## KTlCO3 (C2/c)
r²SCAN shifted to the HSE06 gap results
onset of direct absorption at 1 per μm: 4.69 eV
calculated onset above band gap: 0.16 eV
onset of direct absorption at 10 per μm: 4.85 eV
direct absorption at 589 nm: 0.00 per μm
efficiency of an ideal solar cell 0.5 μm thick by direct absorption: 0.0 %

## LaMg3In2 (Immm)
DFT (r2SCAN) results
absorption of a small sphere in water (400 to 700 nm): 14 μm²/μm³
absorption of a small sphere in water (700 to 1350 nm): 3.4 μm²/μm³

## Cu3MgFe2O8 (R-3m)
r²SCAN+U results
absorption of a small sphere in water (400 to 700 nm): 13 μm²/μm³
absorption of a small sphere in water (700 to 1350 nm): 5.7 μm²/μm³

## Hf2CuSi4 (Cmcm)
DFT (r2SCAN) results
remark: metallic, and in good metals electrons carry most of the heat
electronic thermal conductivity by Wiedemann Franz at 300 K: 30 W/(m K)
bulk over shear modulus: 1.40
longitudinal sound speed: 5.80 km/s
transverse sound speed: 3.51 km/s
mean sound speed: 3.87 km/s
Debye temperature: 462 K
minimum lattice thermal conductivity: 1.1 W/(m K)

## Pd5Cu2Bi (I4/mmm)
DFT (r2SCAN) results
elastic constant (C11): 213 GPa
elastic constant (C12): 117 GPa
elastic constant (C13): 141 GPa
elastic constant (C33): 177 GPa
elastic constant (C44): 59.9 GPa
elastic constant (C66): 38.9 GPa

## Cs4SnO4 (P21/c)
r²SCAN+rVV10 results
gap slope with pressure: 154 meV/GPa
calculated gap slope with log volume: -4.31 eV
calculated least direct gap slope with log volume: -4.57 eV
hydrostatic bulk modulus: 28.0 GPa

## CaNiGa (Pnma)
DFT (r2SCAN) results
mean Bader basin volume (Ca): 13.6 Å³
mean Bader basin volume (Ni): 19.5 Å³
mean Bader basin volume (Ga): 21.5 Å³

## C3H3O3N2Br (P21/m)
r²SCAN+rVV10 results
mean Bader charge (C): 0.74 e
mean Bader charge (H): 0.08 e
mean Bader charge (O): -0.66 e
mean Bader charge (N): -0.31 e
mean Bader charge (Br): 0.14 e

## Y3Cu2Ga4 (C2/m)
DFT (r2SCAN) results
volume: 20 Å³ per atom

## V2NiRh9 (P4/mmm)
DFT (r2SCAN) results
electrons per atom (filled shells, V 3d): 3.7
band centre from the Fermi level (filled shells, V 3d): -2.39 eV
electrons per atom (filled shells, Ni 3d): 8.7
band centre from the Fermi level (filled shells, Ni 3d): -1.83 eV
electrons per atom (filled shells, Rh 4d): 8.2
band centre from the Fermi level (filled shells, Rh 4d): -3.10 eV

## Sr2Co(PO4)2 (P21/c)
r²SCAN+U results
energy above hull: 0.0 meV/atom
density: 4.00 g/cm³

## LaMg2Zn2Sn2 (R-3m)
DFT (r2SCAN) results
mean interband ε2 from 800 to 2500 nm: 30